Computed values

crystal	case	functional	remark	result
InAs(110) surface without adsorbates	reaction H2S(g) → SH* + H* (dissociative adsorption; SH goes to the In atom and H to the As atom) at two bonded surface atoms (bare In and bare As), 1.57 nm² surface cell	ωB97M-V//r2SCAN+rVV10	not checked against measurements	adsorption energy before reaction, E(adsorbed) − E(separated) -0.72 eV; reaction energy relative to the separated reactants -0.85 eV
α-cristobalite SiO2(101) surface with 4.9 single silanol groups/nm²	reaction B-O-H* + SiCl4 → B-O-SiCl3* + HCl (next cycle's ligand exchange; following O-H* + BCl3 → O-BCl2* + HCl and then O-BCl2* + H2O → O-BCl(OH)* + HCl and then O-BCl(OH)* + H2O → O-B(OH)2* + HCl; the grafted B is bonded to one O of the surface), 1.63 nm² supercell	r2SCAN+rVV10	not checked against measurements	E(pre-reaction complex) − E(surface) − E(gas-phase reactant) -0.45 eV; ΔE from infinitely separated reactants to infinitely separated products -0.10 eV; reaction energy from separated reactants to separated products at the most favorable site found -0.22 eV; energy change on going from infinitely separated reactants to surface-bound products, before any desorb -0.54 eV; ΔE_des (gaseous product) 0.44 eV
Ge(100)-(2×1):H with one H per dimer atom	etch step (*Ge)2(*GeH)GeH + HCl(g) → (*Ge)2GeHCl + *GeH2 (HCl breaking the Ge-Ge dimer bond), 1.28 nm² surface cell	r2SCAN+rVV10	not checked against measurements	E_ads = E(surface + reactant) − E(surface) − E(reactant) -0.20 eV
bare TiN(100)	reaction WCl5 → WCl4* + Cl* (dissociative adsorption), 1.16 nm² cell	RPBE//r2SCAN+rVV10	not checked against measurements; its electronic state is in doubt	adsorption energy before reaction, E(adsorbed) − E(separated) -3.22 eV
β-Si3N4(0001) slab with 6.0 NH2 and 6.0 NH surface sites per nm²	reaction N-H* + In(acac)3 → N-In(acac)2* + Hacac (first ligand exchange), 1.50 nm² supercell	HSE06-D3(BJ)//r2SCAN+rVV10	not checked against measurements	E(pre-reaction complex) − E(surface) − E(gas-phase reactant) -1.38 eV; ΔE from infinitely separated reactants to infinitely separated products 0.25 eV; reaction energy from separated reactants to separated products at the most favorable site found -0.08 eV; energy change on going from infinitely separated reactants to surface-bound products, before any desorb -0.32 eV; ΔE_des (gaseous product) 0.57 eV
CdF2(111) facet	ligand transfer F* + BCl3 → Cl* + BFCl2, which hands Cl to a top Cd atom (originally bonded to 7 F), 1.50 nm² surface cell	r2SCAN+rVV10	not checked against measurements	E_ads of the reactant prior to reaction (more negative = stronger binding) -1.62 eV; ΔEr from isolated reactants to desorbed products -1.37 eV; E(adsorbed products) − E(separated reactants) -1.70 eV; E_des(product) 0.33 eV
a-HfO2 surface, OH coverage 6.7 nm⁻²	reaction O-H* + TaCl5 → O-TaCl4* + HCl (first ligand exchange), 1.19 nm² surface cell	r2SCAN+rVV10	not checked against measurements; one patch of a glass that a learned potential made; other bonds change too	adsorption energy before reaction, E(adsorbed) − E(separated) -2.39 eV
LaF3(0001) facet	ligand transfer F* + CF3COOH → CF3COO* + HF, which hands CF3COO to a top La atom (originally bonded to 9 F), 1.33 nm² surface cell	r2SCAN+rVV10	not checked against measurements	E_ads of the reactant prior to reaction (more negative = stronger binding) -1.15 eV; ΔEr from isolated reactants to desorbed products -0.27 eV; E(adsorbed products) − E(separated reactants) -0.99 eV; E_des(product) 0.72 eV
Cl-passivated Ge(001)-(2×1)	reaction GeH4(g) + Cl* → GeH3* + HCl(g) (exchange with a surface group; the two bonds swap partners) at a surface Sn atom next to Ge, 2.56 nm² surface cell	ωB97M-V//r2SCAN+rVV10 with a CCSD(T) cluster correction	not checked against measurements	adsorption energy before reaction, E(adsorbed) − E(separated) -0.22 eV; reaction energy after desorption of the gaseous product, relative to the separated reactants -0.09 eV; reaction energy excluding product desorption (separated reactants to adsorbed products) -0.20 eV; energy required to desorb the gaseous product 0.11 eV
hydroxylated (111) surface of bixbyite-type In2O3, bearing 3.4 bridging OH groups per square nanometre	reaction O-H* + Sn(tBu)(NMe2)3 → O-Sn(tBu)(NMe2)2* + HNMe2 (first ligand exchange), 1.78 nm² surface cell	r2SCAN+rVV10	not checked against measurements	adsorption energy before reaction, E(adsorbed) − E(separated) -1.87 eV; reaction energy after desorption of the gaseous product, relative to the separated reactants -1.07 eV; reaction energy at the most stable site found, from separated reactants to separated products -2.08 eV; reaction energy excluding product desorption (separated reactants to adsorbed products) -1.91 eV; energy required to desorb the gaseous product 0.84 eV
otherwise H-covered diamond(110)	reaction C2H2(g) → C2H2* (addition to dangling bonds; one C atom bonds to each site) at two top atoms that face each other across a trough (bare C and bare C), 1.07 nm² cell	r2SCAN+rVV10	not checked against measurements	adsorption energy before reaction, E(adsorbed) − E(separated) -0.26 eV; reaction energy relative to the separated reactants -4.61 eV
bare rutile TiO2(110)	reaction InMe3 → InMe2* + Me* (dissociative adsorption), 1.15 nm² cell	HSE06-D3(BJ)//r2SCAN+rVV10	not checked against measurements; sensitive to the slab's thickness	adsorption energy before reaction, E(adsorbed) − E(separated) -1.17 eV; reaction energy relative to the separated reactants -1.46 eV; reaction energy ΔE, separated reactants → product, at the most favorable site found -1.78 eV
Si(100)-(2×1):H (one H per dimer atom)	reaction Si-H* + SiH2(NMe2)2 → Si-SiH2(NMe2)* + HNMe2 (ligand exchange on a hydrogen-ended surface), 1.18 nm² supercell	HSE06-D3(BJ)//r2SCAN+rVV10 with a ωB97M-V cluster correction	not checked against measurements	E(pre-reaction complex) − E(surface) − E(gas-phase reactant) -0.63 eV; ΔE from infinitely separated reactants to infinitely separated products 0.24 eV
pristine GaAs(110) surface	reaction NH3 → NH2* + H* (dissociative adsorption), 1.35 nm² surface cell	RPBE//r2SCAN+rVV10	not checked against measurements	adsorption energy before reaction, E(adsorbed) − E(separated) -0.71 eV; reaction energy relative to the separated reactants 0.82 eV; reaction energy ΔE, separated reactants → product, at the most favorable site found 0.36 eV
bare AlN(000-1)-2×2 surface with Al adatoms	reaction PH3(g) → PH2* + H* (dissociative adsorption; PH2 goes to the Al adatom and H to the N rest atom) at an adatom and the nearest rest atom (bare Al and bare N), 1.00 nm² surface cell	RPBE//r2SCAN+rVV10	not checked against measurements	adsorption energy before reaction, E(adsorbed) − E(separated) -0.67 eV; reaction energy relative to the separated reactants -2.64 eV
clean Al(111)	reaction CCTBA → CO* + C11H10Co2O5* (dissociative adsorption), 1.10 nm² surface cell	r2SCAN+rVV10	not checked against measurements; a more strongly bound state lies off this path	adsorption energy before reaction, E(adsorbed) − E(separated) -0.57 eV